ordered In0.25Ga0.75Sb (P-43m, No. 215) was studied in r2SCANh (remark: doubtful: it includes the strain energy of another functional's geometry), where its excess enthalpy over a mechanical mixture of F-43m GaSb and F-43m InSb equals 14.99 meV per atom.